Computed values

ordered Na0.75Li0.25Br0.75Cl0.25 [R3m, rhombohedral] was studied in PBE, where its electron effective mass m* equals 0.43 m₀.
Within LAK, ordered PbCd1.5Hg0.5SeTe2 [Cm, monoclinic] is found to have an electron effective mass m* of 0.29 m₀.